Calculated properties

solid Li2(diglyme)(hfac)2(H2O), crystalline molecular solid, P-1, 2 formula units per primitive unit cell, crystallographic disorder removed in the model by rev-vdW-DF2 (remark: this method missed its lab check on differences between like compounds; probably too high, as the crystal has no thermal expansion or disorder; a very soft mode may overstate the entropy and pressure) => entropy of sublimation at 298 K and 1 bar 307 J/(mol K)
ZnBr2(s) → ZnBr2(g), framework structure with I41/acd symmetry and 16 formula units per primitive cell by rev-vdW-DF2 (remark: this method missed its lab check on differences between like compounds; probably too high, as the crystal has no thermal expansion or disorder) => entropy of sublimation at 298 K and 1 bar 166 J/(mol K)
solid Hf(C6H10NO2)2(OtBu)2 (C6H10NO2 has SMILES CC([O-])=CC(=O)N(C)C), hypothetical molecular crystal isostructural with its titanium counterpart, space group C2/c, 2 formula units per primitive cell by rev-vdW-DF2 (remark: this method missed its lab check on differences between like compounds; probably too high, as the crystal has no thermal expansion or disorder; a very soft mode may overstate the entropy and pressure) => entropy of sublimation at 298 K and 1 bar 321 J/(mol K)
solid Ir(cod)(C5H5), molecular crystal, space group P21/c, 4 formula units per primitive cell, hypothetical packing copied from the Co analogue by rev-vdW-DF2 (remark: this method missed its lab check on differences between like compounds; probably too high, as the crystal has no thermal expansion or disorder) => entropy of sublimation at 298 K and 1 bar 208 J/(mol K)
sublimation 1/2 Mg2(thd)2(dmamp)2(s) → MgC17H33NO3(g), molecular solid, P-1, 1 f.u. per primitive cell by rev-vdW-DF2 (remark: this method missed its lab check on differences between like compounds; probably too high, as the crystal has no thermal expansion or disorder; a very soft mode may overstate the entropy and pressure) => entropy of sublimation at 298 K and 1 bar 266 J/(mol K)